Compound; Functional; Remark; E_TS − E_IS, with the adsorbed reactant as initial state [eV]
H abstraction from adsorbed AlH2Cp, giving adsorbed AlHCp and adsorbed H, on Al/Ru-terminated RuAl(110); RPBE//rev-vdW-DF2; "an adsorbate's ring lies on the surface, and has nearly left its metal; the top lies below the separated reactants or products"; 0.04